Simulation summary

[PBE+D3(BJ)] barium lanthanum chloride BaLa2Cl8 (space group C2/m), (1 0 0) surface, slab thickness = 12.6 Å: CBM depth below vacuum = 3.34 eV
[r2SCAN+D3(BJ)] berndtite (tin disulfide) (space group P-3m1), two-dimensional structure, N = 2 layers: CBM depth below vacuum = 5.15 eV [experiment: SnS2 (P-3m1): electron affinity = 4.2 eV]
[r2SCAN+rVV10] SnPtS2Se2 (space group P2/m), sheet, 3 layers: CBM depth below vacuum = 4.88 eV
[DFT-PBEsol] ordered Sc0.5Al0.5N(11-20) slab (space group P3m1), slab thickness = 10.0 Å: CBM depth below vacuum = 2.08 eV
[DFT-PBEsol] aluminum arsenide, slab model of the (10-10) surface, about 14 Å thick, with phosphorus in place of the outermost arsenic: CBM depth below vacuum = 3.99 eV
[DFT (r2SCAN)] cristobalite-type germania(1 0 0) slab (space group P41212), slab thickness = 9.9 Å: CBM depth below vacuum = 4.85 eV
[DFT (LDA)] H2CdO2, two-dimensional structure: CBM depth below vacuum = 2.26 eV
[PBE+D3(BJ)] ordered In0.5Al0.5P(0 1 0) slab (space group Cm), slab thickness = 10.0 Å: CBM depth below vacuum = 3.86 eV